compound & space group & system & method & remark & result \\
\hline
Pd$_{3}$Mg & I4/mmm, #139 & same cell size and shape as Pd$_{3}$Tl & LDA & - & near-Fermi-level density of states (DOS, window half-width ≈ 0.2 eV) 0.982 states/eV per atom \\
Si2CGe & Pm & at 4.5 GPa & GFN1-xTB (tight binding) & - & near-Fermi-level density of states (DOS, window half-width ≈ 0.2 eV) 0.060 states/eV per atom \\
Y$_{2}$BAlN$_{4}$ & Pmm2, #25 & - & LDA & - & near-Fermi-level density of states (DOS, window half-width ≈ 0.2 eV) 0.043 states/eV per atom \\
LuGe2 & Cmmm & +1% biaxial strain in the (100) plane & PBEsol & - & near-Fermi-level density of states (DOS, window half-width ≈ 0.2 eV) 0.345 states/eV per atom; total energy per atom referenced to zero strain 1.652 meV/atom; mean in-plane stress σ$_{∥}$ (positive = tensile) 1.353 GPa \\
NbSiC$_{2}$ & P3m1, #156 & - & PBEsol & - & near-Fermi-level density of states (DOS, window half-width ≈ 0.2 eV) 0.238 states/eV per atom \\
hcp Rh & P6$_{3}$/mmc, #194 & - & r2SCAN & - & near-Fermi-level density of states (DOS, window half-width ≈ 0.2 eV) 1.592 states/eV per atom; avg. Fermi velocity v$_{F}$ 4.202 10⁵ m/s \\
CaCoCO$_{2}$ & P4/mmm, #123 & - & PBE & - & near-Fermi-level density of states (DOS, window half-width ≈ 0.2 eV) 0.625 states/eV per atom; DOS spin polarization near E$_{F}$ -22.06 %; max. atomic spin moment m$_{s}$ 0.318 μ_B \\
TaGe & F$\bar{4}$3m, #216 & - & RPBE & - & near-Fermi-level density of states (DOS, window half-width ≈ 0.2 eV) 0.846 states/eV per atom; avg. Fermi velocity v$_{F}$ 3.708 10⁵ m/s; elastic constant C$_{44}$ -12.05 GPa \\
Nb$_{4}$CN$_{2}$ & I4/mmm, #139 & -1.5% equibiaxial strain in (001) & PBEsol & - & near-Fermi-level density of states (DOS, window half-width ≈ 0.2 eV) 0.472 states/eV per atom \\
A15 V$_{3}$Sn & - & - & r2SCAN & - & near-Fermi-level density of states (DOS, window half-width ≈ 0.2 eV) 1.426 states/eV per atom \\
rock-salt HfN & Fm-3m & -1% biaxial strain in the (001) plane & PBEsol & - & near-Fermi-level density of states (DOS, window half-width ≈ 0.2 eV) 0.295 states/eV per atom; avg. Fermi velocity v$_{F}$ 11.04 10⁵ m/s; total energy per atom referenced to zero strain 5.474 meV/atom; mean in-plane stress σ$_{∥}$ (positive = tensile) -7.801 GPa \\
La$_{2}$RuCoO$_{6}$ & Fm$\bar{3}$m, #225 & - & r2SCAN & - & near-Fermi-level density of states (DOS, window half-width ≈ 0.2 eV) 0.421 states/eV per atom; DOS spin polarization near E$_{F}$ -100 %; max. atomic spin moment m$_{s}$ 2.536 μ_B \\
Fe$_{7}$W & Im$\bar{3}$m, #229 & - & LDA & - & near-Fermi-level density of states (DOS, window half-width ≈ 0.2 eV) 0.700 states/eV per atom; DOS spin polarization near E$_{F}$ 0.95 %; max. atomic spin moment m$_{s}$ 2.285 μ_B \\
ZrTi$_{2}$N$_{3}$ & Immm, #71 & +0.5% equibiaxial strain in (010) & PBE & - & near-Fermi-level density of states (DOS, window half-width ≈ 0.2 eV) 0.430 states/eV per atom; total energy per atom referenced to zero strain 0.913 meV/atom; mean in-plane stress σ$_{∥}$ (positive = tensile) 2.829 GPa \\
ordered Sr$_{0.5}$Ca$_{0.5}$Cd$_{2}$Bi$_{2}$ & P2/m, #10 & +1.5% equibiaxial strain in (001) & PBE+D3(BJ) & doubtful: the average over energy may be far from the value at the Fermi level itself, and can even change the other way & near-Fermi-level density of states (DOS, window half-width ≈ 0.2 eV) 0.047 states/eV per atom \\
VN & P6$_{3}$/mmc, #194 & - & r²SCAN+rVV10 & - & near-Fermi-level density of states (DOS, window half-width ≈ 0.2 eV) 0.497 states/eV per atom \\
MoAg & Cmmm, #65 & under uniaxial strain of +1% in the [001] direction & rSCAN & - & near-Fermi-level density of states (DOS, window half-width ≈ 0.2 eV) 0.683 states/eV per atom; avg. Fermi velocity v$_{F}$ 5.721 10⁵ m/s \\
NbSSe & P$\bar{6}$m2, #187 & - & revPBE & - & near-Fermi-level density of states (DOS, window half-width ≈ 0.2 eV) 0.879 states/eV per atom \\
HfTaSe$_{4}$ & - & free-standing 2D crystal & PBE & - & near-Fermi-level density of states (DOS, window half-width ≈ 0.2 eV) 0.353 states/eV per atom \\
VTaC2 & R-3m & +2% biaxial strain in the (10-10) plane & PBE & - & near-Fermi-level density of states (DOS, window half-width ≈ 0.2 eV) 0.440 states/eV per atom; avg. Fermi velocity v$_{F}$ 4.550 10⁵ m/s; total energy per atom referenced to zero strain 14.95 meV/atom; mean in-plane stress σ$_{∥}$ (positive = tensile) 12.00 GPa \\
RuCoPtSi$_{6}$ & Imm2, #44 & +1% equibiaxial strain in (100) & WC & - & near-Fermi-level density of states (DOS, window half-width ≈ 0.2 eV) 0.392 states/eV per atom \\
VPBr & - & free-standing 2D crystal, biaxially strained in plane by +1% & PBE & - & near-Fermi-level density of states (DOS, window half-width ≈ 0.2 eV) 0.868 states/eV per atom; max. atomic spin moment m$_{s}$ 0.188 μ_B \\
Ga$_{4}$N$_{3}$Sb & P3m1, #156 & at 1 GPa & r²SCAN+rVV10 & - & near-Fermi-level density of states (DOS, window half-width ≈ 0.2 eV) 0.128 states/eV per atom \\
AgInOS & P3m1, #156 & at 1 GPa & PBEsol & - & near-Fermi-level density of states (DOS, window half-width ≈ 0.2 eV) 0.398 states/eV per atom; avg. Fermi velocity v$_{F}$ 2.949 10⁵ m/s \\
LiCu & Pm$\bar{3}$m, #221 & same cell size and shape as LiAu & PBEsol & - & near-Fermi-level density of states (DOS, window half-width ≈ 0.2 eV) 0.301 states/eV per atom; avg. Fermi velocity v$_{F}$ 8.361 10⁵ m/s \\
C15 CaPd$_{2}$ & - & - & LDA & - & near-Fermi-level density of states (DOS, window half-width ≈ 0.2 eV) 0.575 states/eV per atom \\
SnCd$_{2}$Se$_{2}$Te & P3m1, #156 & at 4.5 GPa & PW91 & - & near-Fermi-level density of states (DOS, window half-width ≈ 0.2 eV) 0.149 states/eV per atom \\
In$_{2}$Al$_{2}$N$_{3}$Sb & P3m1, #156 & at 0.5 GPa & r²SCAN+D4 & - & near-Fermi-level density of states (DOS, window half-width ≈ 0.2 eV) 0.122 states/eV per atom \\
B2 AlCo & - & - & r²SCAN+SOC & - & near-Fermi-level density of states (DOS, window half-width ≈ 0.2 eV) 0.357 states/eV per atom \\
MnRhHg2 & Fm-3m & at 3 GPa & r2SCAN & - & near-Fermi-level density of states (DOS, window half-width ≈ 0.2 eV) 0.552 states/eV per atom; avg. Fermi velocity v$_{F}$ 6.275 10⁵ m/s; DOS spin polarization near E$_{F}$ -18.38 %; max. atomic spin moment m$_{s}$ 4.137 μ_B \\
GaBNP & P3m1, #156 & - & LDA & - & near-Fermi-level density of states (DOS, window half-width ≈ 0.2 eV) 0.228 states/eV per atom \\
La & Im$\bar{3}$m, #229 & at 2 GPa & LDA & - & near-Fermi-level density of states (DOS, window half-width ≈ 0.2 eV) 2.672 states/eV per atom; avg. Fermi velocity v$_{F}$ 3.412 10⁵ m/s \\